Calculated properties

monoclinic SnTiMg2Cu4S2Te6 (Cm, No. 8) by HSE06 → computed electronic band gap 1.35 eV
tetragonal ordered Ta2.5Nb0.5In (I4/mmm, No. 139) by HISS → computed electronic band gap 0.00 eV
orthorhombic RuW2HfO8 (Cmm2, No. 35) by r2SCAN → computed electronic band gap 0.00 eV
tetragonal Ti2Ge (P4/nmm, No. 129) by TM → computed electronic band gap 0.00 eV
Sn3Ge3N8 (Imm2) by HSE06 → computed electronic band gap 1.85 eV
cubic PtSrGe (P213, No. 198) by HISS → computed electronic band gap 0.00 eV
orthorhombic ScSCl (Pmmn, No. 59), two-dimensional structure, 2 layers thick by GW (G0W0 from r2SCAN) → computed electronic band gap 4.16 eV
tetragonal ZnRaPF (P4/nmm, No. 129) by HSE06 → computed electronic band gap 1.11 eV